DFT results

[r²SCAN+rVV10] Zr3In (211) surface in P4/mmm: surface energy γ = 1.87 J/m²
[r²SCAN] ZrIrBi (331) surface in F-43m (remark: may be polar): surface energy γ = 1.65 J/m²
[r²SCAN] Fe3B4 (110) surface in Immm: surface energy γ = 2.08 J/m²
[r²SCAN] VSbO5 in Cc, (010) surface: surface energy γ = 0.66 J/m²
[r²SCAN] BaPt2SnBi in P21/m, (013) surface: surface energy γ = 0.69 J/m²
[GGA-PBEsol] B27 hafnium monoboride (210) surface: surface energy γ = 2.76 J/m²
[r²SCAN] RaCu2O2 (001) surface in I41/amd: surface energy γ = 0.69 J/m²
[r²SCAN] lithium aluminum disulfide (011) surface in Pna21: surface energy γ = 0.66 J/m²
[r²SCAN+rVV10] Pt7Cu5 in C2/m, (100) surface: surface energy γ = 2.02 J/m²
[r²SCAN] LiMgAg3 (10-3) surface in P21/m: surface energy γ = 0.92 J/m²
[r²SCAN] Dy2Tl in Pmmn, (103) surface: surface energy γ = 0.94 J/m²
[r²SCAN] Zr4Al5 in I4/mmm, (301) surface: surface energy γ = 1.71 J/m²
[GGA-PBEsol] Ho2Re2C3 (20-1) surface in C2/m: surface energy γ = 2.33 J/m²
[r²SCAN] DyV2Fe10 (112) surface in Immm: surface energy γ = 2.32 J/m²
[r²SCAN+U] GaMoF6 (2-1-16) surface in R-3: surface energy γ = 0.97 J/m²
[r²SCAN] lanthanum gallium garnet (110) surface in Ia-3d: surface energy γ = 1.20 J/m²
[r²SCAN] Na2TiNbSi2O8(PO4) in Cc, (010) surface: surface energy γ = 1.32 J/m²
[r²SCAN+rVV10] BaLaCuTe3 in Pnma, (101) surface: surface energy γ = 0.53 J/m²
[r²SCAN] HfTeO5 (001) surface in C2/c (remark: may be polar): surface energy γ = 1.46 J/m²
[r²SCAN+rVV10] BiInTe2 in R-3m, (10-14) surface: surface energy γ = 0.36 J/m²
[r²SCAN+rVV10] Bi2AlSe2BrCl4 in P-1, (001) surface: surface energy γ = 0.24 J/m²
[r²SCAN+rVV10] MgZn3O4 (100) surface in Pmn21: surface energy γ = 1.44 J/m²
[r²SCAN] CaPtCd (210) surface in Pnma: surface energy γ = 0.83 J/m²
[r²SCAN+rVV10] BaCa2P2 (0001) surface in P-3m1: surface energy γ = 0.68 J/m²